Calculated properties

Si–C bond cleavage in SiF3-CH2SiH3 (SiC or SiCO cluster model) via acid hydrolysis with H3O⁺ in water, 3 additional explicit H₂O, etchant at 1 mol L⁻¹, associative reaction path / DLPNO-CCSD(T)/CBS//B3LYP-D4 plus ωB97M-V/SMD solvation (remark: this method missed its lab check; probably too high, as the hydronium must stay beside the bond) / Gibbs free energy of association of the separated reactants into the reactant complex at 25 °C: 41.2 kJ mol⁻¹ / ΔG(separated reactants → intermediate adduct) at 25 °C: 73.6 kJ mol⁻¹ / Gibbs energy of the second transition state relative to the separated reactants (Si-O forms, Si-C breaks and 3 H transfers, 25 °C): 196.1 kJ/mol / relative free energy of the product complex (PC) at 25 °C, with the sum of the isolated reactants set to zero: -21.3 kJ mol⁻¹
H2SO5-induced Si–C bond oxidation in aqueous medium for a cluster mimicking low-k SiOC:H (SiF3-CH3), nonconcerted oxidation, 3 additional explicit H₂O, 1 M preformed etchant complex / LC-ωPBE-D3(BJ)/SMD//B3LYP-D4 (remark: this method missed its lab check) / Gibbs free energy of association of the separated reactants into the reactant complex at 25 °C: 27.8 kJ mol⁻¹ / ΔG(separated reactants → intermediate adduct) at 25 °C: 79.8 kJ mol⁻¹ / Gibbs energy of the second transition state relative to the separated reactants (C-O forms, Si-C breaks, O-O breaks and H transfer, 25 °C): 176.6 kJ/mol / relative free energy of the product complex (PC) at 25 °C, with the sum of the isolated reactants set to zero: -300.7 kJ mol⁻¹
aqueous Si-F bond hydrolysis in the fluorinated SiO2 cluster model Si(OSiH3)2(OH)-F with HF assistance, 3 additional explicit H₂O, etchant at 1 mol L⁻¹, associative reaction path / r2SCAN-D4/SMD//B3LYP-D4 (remark: this method missed its lab check) / Gibbs free energy of association of the separated reactants into the reactant complex at 25 °C: 21.3 kJ mol⁻¹ / Gibbs free energy change at 25 °C from the separated reactants to transition state 1 (Si-O bond-forming step): 50.8 kJ mol⁻¹ / free energy of intermediate 1 (adduct) at 25 °C with respect to the separated reactants: 33.9 kJ mol⁻¹ / second-intermediate free energy referenced to the free reactants (adduct, 25 °C): 49.8 kJ mol⁻¹ / ΔG‡ for Si-F cleavage with H transfer via TS3 measured from the separated reactants at 25 °C: 67.8 kJ mol⁻¹ / relative free energy of the product complex (PC) at 25 °C, with the sum of the isolated reactants set to zero: 27.3 kJ mol⁻¹
aqueous oxidation of the Si-Si bond of SiH3-SiH3 (a cluster model of silicon) by HO2⁻, 3 additional explicit water molecules, 1 M etchant, stepwise oxidation / ωB97M-V/C-PCM//B3LYP-D4 (remark: this method missed its lab check) / Gibbs free energy of association of the separated reactants into the reactant complex at 25 °C: 23.8 kJ mol⁻¹ / Gibbs free energy change at 25 °C from the separated reactants to transition state 1 (Si-O bond-forming step): 26.3 kJ mol⁻¹ / Gibbs energy change on forming the intermediate (bond not yet broken) from the isolated reactants at 25 °C: 13.1 kJ mol⁻¹ / free energy of the second transition state (formation of the Si-O bond with cleavage of the Si-Si and O-O bonds) with respect to the isolated reactants at 25 °C: 42.4 kJ mol⁻¹ / relative free energy of the product complex (PC) at 25 °C, with the sum of the isolated reactants set to zero: -512.7 kJ mol⁻¹
the aqueous cleavage of the Si-O bond of SiF3-OSO2OH (a cluster model of SiO2 in sulfuric acid) by acid hydrolysis with H3O⁺, 3 further explicit waters, etchant at 1 mol/L, associative path / r2SCAN-D4/SMD//B3LYP-D4 (remark: this method missed its lab check; probably too high, as the hydronium must stay beside the bond) / Gibbs free energy of association of the separated reactants into the reactant complex at 25 °C: -12.7 kJ mol⁻¹ / Gibbs free energy change at 25 °C from the separated reactants to transition state 1 (Si-O bond-forming step): 11.0 kJ mol⁻¹ / free energy of intermediate 1 (adduct) at 25 °C with respect to the separated reactants: 8.7 kJ mol⁻¹ / second-intermediate free energy referenced to the free reactants (adduct, 25 °C): -7.3 kJ mol⁻¹ / free energy of TS3 with respect to the isolated reactants at 25 °C for Si–O bond cleavage with 2 hydrogen transfers: 11.1 kJ mol⁻¹ / free energy of adduct intermediate IM3 with respect to the isolated reactants at 25 °C: 4.2 kJ mol⁻¹
aqueous cleavage of the Si-O bond of Si(OH)2-O in the ring Si(OH)2O(SiH2O)4 (a cluster model of SiO2) by F⁻, 3 additional explicit H₂O, etchant at 1 mol L⁻¹, associative reaction path / LC-ωPBE-D3(BJ)/SMD//B3LYP-D4 (remark: this method missed its lab check) / Gibbs free energy of association of the separated reactants into the reactant complex at 25 °C: 15.1 kJ mol⁻¹ / Gibbs free energy change at 25 °C from the separated reactants to transition state 1 (Si-F bond-forming step): 31.1 kJ mol⁻¹ / ΔG(separated reactants → intermediate adduct) at 25 °C: 20.6 kJ mol⁻¹ / Gibbs free energy of TS2 (Si–O bond cleavage) relative to the separated reactants at 25 °C: 65.4 kJ mol⁻¹ / relative free energy of the product complex (PC) at 25 °C, with the sum of the isolated reactants set to zero: 33.9 kJ mol⁻¹
the aqueous cleavage of the Si-O bond of Si(OH)3-OSi(OH)3 (a cluster model of SiO2) by water, 3 further explicit waters, in pure water, associative path / DLPNO-CCSD(T)/CBS//B3LYP-D4 plus ωB97M-V/SMD solvation (remark: this method missed its lab check) / Gibbs free energy of association of the separated reactants into the reactant complex at 25 °C: 4.4 kJ mol⁻¹ / ΔG(separated reactants → intermediate adduct) at 25 °C: 92.7 kJ mol⁻¹ / relative free energy of the product complex (PC) at 25 °C, with the sum of the isolated reactants set to zero: 18.4 kJ mol⁻¹
aqueous cleavage of the Si-F bond of SiF3-F by HO2⁻ (keeping its O-O bond), 3 additional explicit H₂O, etchant at 1 mol L⁻¹, associative reaction path / PBE0-D3(BJ)/SMD//B3LYP-D4 (remark: this method missed its lab check) / Gibbs free energy of association of the separated reactants into the reactant complex at 25 °C: 21.7 kJ mol⁻¹ / free energy of intermediate 1 (adduct) at 25 °C with respect to the separated reactants: -78.4 kJ mol⁻¹ / free energy of the second transition state (formation of the Si–O bond) relative to the isolated reactants at 25 °C: -56.5 kJ mol⁻¹ / second-intermediate free energy referenced to the free reactants (adduct, 25 °C): -73.6 kJ mol⁻¹ / ΔG(separated reactants → TS3) at 25 °C with 3 H transfers in TS3: -53.3 kJ mol⁻¹ / free energy of adduct intermediate IM3 with respect to the isolated reactants at 25 °C: -72.5 kJ mol⁻¹
aqueous Si-O bond breaking by two HF etchant molecules in the Si(CH3)(OH)2-OSiH3 cluster model of low-k carbon-doped oxide, 3 additional explicit water molecules, 1 M preassociated etchant, associative pathway / r2SCAN-D4/SMD//B3LYP-D4 (remark: this method missed its lab check) / Gibbs free energy of association of the separated reactants into the reactant complex at 25 °C: 17.8 kJ mol⁻¹ / Gibbs free energy change at 25 °C from the separated reactants to transition state 1 (Si-F bond-forming step): 66.6 kJ mol⁻¹ / free energy of intermediate 1 (adduct) at 25 °C with respect to the separated reactants: 48.2 kJ mol⁻¹ / ΔG‡ of TS2 (3 H transfers) measured from the separated reactants at 25 °C: 49.5 kJ mol⁻¹ / second-intermediate free energy referenced to the free reactants (adduct, 25 °C): 45.0 kJ mol⁻¹ / relative free energy of the product complex (PC) at 25 °C, with the sum of the isolated reactants set to zero: 8.4 kJ mol⁻¹
Si–O bond-breaking reaction of Si(OSiH3)(OH)2-OSiH3 (SiO2 cluster model) in water with NH2OH as the O-nucleophile, 3 additional explicit H₂O, etchant at 1 mol L⁻¹, associative reaction path / ωB97M-V/C-PCM//B3LYP-D4 (remark: this method missed its lab check) / Gibbs free energy of association of the separated reactants into the reactant complex at 25 °C: 30.8 kJ mol⁻¹ / Gibbs free energy change at 25 °C from the separated reactants to transition state 1 (Si-O bond-forming step): 53.8 kJ mol⁻¹ / ΔG(separated reactants → intermediate adduct) at 25 °C: 41.1 kJ mol⁻¹ / Gibbs free energy of TS2 (Si–O bond cleavage) relative to the separated reactants at 25 °C: 97.7 kJ mol⁻¹ / relative free energy of the product complex (PC) at 25 °C, with the sum of the isolated reactants set to zero: 48.3 kJ mol⁻¹
SiH(GeH3)(OH)–GeH3 + H2O (aqueous Si–Ge cleavage, SiGe cluster model), direct mechanism in pure water, no adduct, 3 extra explicit H2O / ωB97M-V/SMD//B3LYP-D4 (remark: this method missed its lab check) / Gibbs free energy of association of the separated reactants into the reactant complex at 25 °C: 12.0 kJ mol⁻¹ / ΔG_TS1 vs. isolated reactants (Si-O forms, Si-Ge breaks, H transfer, 25 °C): 83.0 kJ mol⁻¹ / ΔG of the intermediate vs. separated reactants (bond broken, new group bound to the center, 25 °C): 65.0 kJ mol⁻¹ / relative free energy of the product complex (PC) at 25 °C, with the sum of the isolated reactants set to zero: -70.8 kJ mol⁻¹
aqueous Si(GeH3)(OH)2-GeH3 + HF2⁻ reaction (Si–Ge cleavage, SiGe cluster model), no further explicit waters, etchant at 1 mol/L, associative path / DLPNO-CCSD(T)/CBS//B3LYP-D4 plus ωB97M-V/SMD solvation (remark: this method missed its lab check; with so few waters the separated reactants lie too high, so the etchant seems too reactive) / Gibbs free energy of association of the separated reactants into the reactant complex at 25 °C: -3.3 kJ mol⁻¹ / Gibbs free energy change at 25 °C from the separated reactants to transition state 1 (Si-F bond-forming step): 36.2 kJ mol⁻¹ / free energy of intermediate 1 (adduct) at 25 °C with respect to the separated reactants: 13.8 kJ mol⁻¹ / Gibbs free energy of TS2 (Si–Ge bond cleavage) relative to the separated reactants at 25 °C: 13.4 kJ mol⁻¹ / second-intermediate free energy referenced to the free reactants (bond broken, entering group bonded to the centre, 25 °C): 2.3 kJ mol⁻¹ / ΔG(separated reactants → TS3) at 25 °C with 2 H transfers in TS3: 3.6 kJ mol⁻¹
Si–O bond-breaking reaction with two HF in aqueous etching of SiO2, modeled by the SiF3-OSi(OH)3 cluster, 3 additional explicit water molecules, 1 M preassociated etchant, associative pathway / PBE0-D3(BJ)/SMD//B3LYP-D4 (remark: this method missed its lab check) / Gibbs free energy of association of the separated reactants into the reactant complex at 25 °C: 17.8 kJ mol⁻¹ / ΔG at 25 °C from the separated reactants to the first transition state (Si–F bond formation with hydrogen transfer): 36.4 kJ mol⁻¹ / free energy of intermediate 1 (adduct) at 25 °C with respect to the separated reactants: 0.8 kJ mol⁻¹ / G(TS2) − G(separated reactants) for the Si–F bond-forming and H-transfer step at 25 °C: 40.8 kJ mol⁻¹ / second-intermediate free energy referenced to the free reactants (adduct, 25 °C): 13.5 kJ mol⁻¹ / Gibbs energy ΔG of transition state 3 (hydrogen transfer step) with respect to infinitely separated reactants at 25 °C: 18.9 kJ mol⁻¹
reaction Si(CH3)3-OSi(CH3)3 + H2O (Si–O cleavage, aq), direct mechanism in pure water, no adduct, 3 extra explicit H2O / LC-ωPBE-D3(BJ)/SMD//B3LYP-D4 (remark: this method missed its lab check) / Gibbs free energy of association of the separated reactants into the reactant complex at 25 °C: 20.5 kJ mol⁻¹ / Gibbs free energy of the transition state (Si–O formation, Si–O cleavage and 4 H transfers) relative to the separated reactants at 25 °C: 164.0 kJ mol⁻¹ / relative free energy of the product complex (PC) at 25 °C, with the sum of the isolated reactants set to zero: 29.8 kJ mol⁻¹
Zr-O cleavage reaction in the wet etch of Zr silicate by aqueous HF2⁻ (model cluster Zr(OH)3-OSi(OH)3), 3 additional explicit waters, etchant concentration 1 mol/L, via initial coordination of the entering group to the metal / ωB97M-V/SMD//B3LYP-D4 (remark: this method missed its lab check; includes the metal's uptake of water; the metal may hold too few waters; forms with a further bridge, which can be much lower, were left out) / Gibbs free energy of association of the separated reactants into the reactant complex at 25 °C: -46.8 kJ mol⁻¹ / Gibbs free energy change at 25 °C from the separated reactants to transition state 1 (Zr-F bond-forming step): -19.7 kJ mol⁻¹ / relative free energy ΔG of IM1 at 25 °C (bond still intact, new ligand other than water at the metal centre, separated reactants taken as zero): -86.5 kJ mol⁻¹ / free energy of the second transition state (formation of the Zr–F bond) relative to the isolated reactants at 25 °C: -46.5 kJ mol⁻¹ / Gibbs free energy of the second intermediate (bond intact, new non-water ligand on the metal) relative to the separated reactants at 25 °C: -110.9 kJ mol⁻¹ / ΔG(separated reactants → TS3) at 25 °C with 2 H transfers in TS3: -67.4 kJ mol⁻¹
HF2⁻-induced Si–O bond scission in Si(CH3)3–OH (low-k OSG cluster model) in aqueous solution, direct mechanism with no adduct intermediate, 3 additional explicit waters, etchant concentration 1 mol/L / ωB97M-V/C-PCM//B3LYP-D4 (remark: this method missed its lab check) / Gibbs free energy of association of the separated reactants into the reactant complex at 25 °C: 22.7 kJ mol⁻¹ / Gibbs free energy of the transition state (Si–F formation, Si–O cleavage and H transfer) relative to the separated reactants at 25 °C: 94.8 kJ mol⁻¹ / relative free energy of the product complex (PC) at 25 °C, with the sum of the isolated reactants set to zero: 28.9 kJ mol⁻¹